First-principles data

compound  space group  case  functional  remark  static ε$_r$  measured
trigonal ordered ZnS$_{0.5}$Se$_{0.5}$  No. 156  -2.4% biaxial strain in the (0001) plane  PBEsol  -  9.4  -
trigonal MgZn$_2$Se$_3$  No. 156  -  PBE  -  9.6  -
cubic BN  No. 216  at 6 GPa  PBE  -  6.9  BN (cubic, F-43m) at ambient pressure: static permittivity 7.1 (300 K, IR reflectivity)
orthorhombic ZrGeO$_4$  No. 65  -  PBE  doubtful  26.8  -
trigonal ordered Sc$_{0.5}$Al$_{0.5}$N  No. 156  at 15 GPa  PBEsol  doubtful  36.7  -
tetragonal ordered AlP$_{0.8}$As$_{0.2}$  No. 82  -2% biaxial strain in the (001) plane  PBEsol  -  10.7  -
Ba2HfZrO6  P4/mmm  -  PBEsol  -  53.7  -
tetragonal ZrSnO$_4$  No. 119  -  PBEsol  -  11.4  -
trigonal Zn$_3$S$_2$Se  No. 156  -2.4% biaxial strain in the (11-20) plane  PBE  -  9.5  -
M'-type YTaO$_4$  -  +1.6% biaxial strain in the (001) plane, other dimensions held  PBE  -  23.2  -
orthorhombic ordered Sn$_{0.5}$Si$_{0.5}$O$_2$  No. 65  -3% biaxial strain in the (001) plane, other dimensions held  PBE  -  12.9  -
zinc-blende InP  No. 216  -  PBEsol  doubtful  15.9  static permittivity 12.6 (zincblende, 298 K)